{"formula": "KNbS2", "sg": "P63/mmc, No. 194", "xc": "r2SCAN", "calculated minimum direct band gap [eV]": 1.396}
{"formula": "Au2HPS4", "sg": "P1, No. 1", "case": "under biaxial strain of +2% in the (001) plane", "xc": "HSE06", "calculated minimum direct band gap [eV]": 3.257}